1. N2 Na1 Sb1 (space group R3m, rhombohedral): rev-vdW-DF2 net magnetic moment 0.00 μB/atom
2. N3 Sc3 Zr1 (space group I-43m, cubic): DFT-r2SCAN density 4.77 g/cm³, energy above competing phases 50 meV/atom, cohesive energy 6.41 eV/atom, states at Fermi level 0.35 per eV per atom
3. AlS (space group P2/m), temperature: 300: DFT-r2SCAN lattice thermal conductivity in its best direction at 300 K by the Boltzmann equation in r2SCAN 19.98 W/(m K), mean lattice thermal conductivity with one isotope of each element at 300 K by the Boltzmann equation in r2SCAN 10.71 W/(m K), share of the heat-carrying phonons' scattering that is by four-phonon collisions at 300 K by the Boltzmann equation in r2SCAN 7.7 %, free path beyond which half of the heat is carried at 300 K by the Boltzmann equation in r2SCAN 54.6 nm, lattice thermal conductivity along a at 300 K by the Boltzmann equation in r2SCAN 10.47 W/(m K), lattice thermal conductivity along b at 300 K by the Boltzmann equation in r2SCAN 19.98 W/(m K)
4. O5 Sc2 Ti1 (space group Cm, monoclinic): DFT-HSE06 computed least direct gap 5.12 eV
5. Ti4SiC3 (space group R-3m): DFT-r2SCAN density 4.56 g/cm³, energy above competing phases 40 meV/atom, cohesive energy 6.68 eV/atom, states at Fermi level 0.25 per eV per atom; vs measured: Ti4SiC3 (P63/mmc): density 4.59 g/cm³ (theoretical density from lattice parameters)
6. GaSiAsSe (space group R3m): vdW-DF3-opt2 exfoliation energy 16.6 meV/Å²
7. As4 Cd1 In6 Se4(100) surface (space group F-43m, cubic): r2SCAN+rVV10 (remark: may be polar) surface energy 0.74 J/m2
8. YCuO2 (space group R-3m), temperature: 300: Boltzmann equation in PET-MAD, on a structure that the potential relaxed and DFT didn't mean lattice thermal conductivity at 300 K by the Boltzmann equation in a learned potential 21.35 W/(m K), lattice thermal conductivity in its best direction at 300 K by the Boltzmann equation in a learned potential 24.82 W/(m K), lattice thermal conductivity in its worst direction at 300 K by the Boltzmann equation in a learned potential 19.62 W/(m K), ratio of the best direction's lattice thermal conductivity to the worst's at 300 K by the Boltzmann equation in a learned potential 1.26, mean lattice thermal conductivity with one isotope of each element at 300 K by the Boltzmann equation in a learned potential 21.57 W/(m K), mean width of the phonons, as a share of their frequency, at 300 K by the Boltzmann equation in a learned potential 1.63 %
9. Cu1 Ge2 Na3 Sn2(110) surface (space group Pmmn, orthorhombic): DFT-r2SCAN ionization energy 3.50 eV
10. As1 Au1 P2 Si2 (space group Cmc2_1, orthorhombic): HSEsol computed least direct gap 1.45 eV, computed band gap with spin-orbit coupling 1.21 eV, density 5.53 g/cm³, energy above competing phases 44 meV/atom
11. As2 Ga2 O1 Sr1 (space group R3m, rhombohedral): r2SCANh (remark: without LO-TO splitting) highest zone-center phonon frequency 601 cm-1
12. C2 Pt1 Rb2 (space group P4_122, tetragonal): DFT-HSE06 computed least direct gap 1.74 eV
13. Co1 Mo1 Te4 (space group P3m1, trigonal), spin-orbit: if heavy: Eliashberg theory (on r2SCAN's linear response, with PBEsol's spin-orbit correction) superconducting temperature by isotropic Eliashberg theory 3.2 K, superconducting temperature by anisotropic Eliashberg theory in r2SCAN, with any correction for spin-orbit coupling 3.2 K, electron-phonon coupling λ 0.78, logarithmic mean energy of the phonons that couple in r2SCAN, with any correction for spin-orbit coupling 8.5 meV, Sommerfeld coefficient γ in r2SCAN, with any correction for spin-orbit coupling 7.52 mJ/(mol K²), London penetration depth without defects in r2SCAN, with any correction for spin-orbit coupling 121 nm
14. B2 Be2 O5 (space group Cmc2_1, orthorhombic), temperature: 900: DFT-r2SCAN lattice thermal conductivity in its best direction at 900 K by the Boltzmann equation in r2SCAN 20.42 W/(m K), mean lattice thermal conductivity with one isotope of each element at 900 K by the Boltzmann equation in r2SCAN 15.09 W/(m K), share of the heat-carrying phonons' scattering that is by four-phonon collisions at 900 K by the Boltzmann equation in r2SCAN 8.0 %, free path beyond which half of the heat is carried at 900 K by the Boltzmann equation in r2SCAN 23.0 nm, lattice thermal conductivity along a at 900 K by the Boltzmann equation in r2SCAN 11.06 W/(m K), lattice thermal conductivity along b at 900 K by the Boltzmann equation in r2SCAN 13.61 W/(m K)
15. Fe1 Mn3 Pd6 (space group Cm, monoclinic): DFT-r2SCAN net magnetic moment 0.00 μB/atom
16. C1 N1 Ta4 (space group C2/m, monoclinic): Eliashberg theory (on r2SCAN's linear response, with PBEsol's spin-orbit correction) Sommerfeld coefficient γ in r2SCAN, with any correction for spin-orbit coupling 8.03 mJ/(mol K²), superconducting temperature by anisotropic Eliashberg theory in r2SCAN, with any correction for spin-orbit coupling 1.4 K, electron-phonon coupling λ 0.48, superconducting temperature by isotropic Eliashberg theory 1.3 K, London penetration depth without defects in r2SCAN, with any correction for spin-orbit coupling 45 nm, coherence length without defects in r2SCAN, with any correction for spin-orbit coupling 463 nm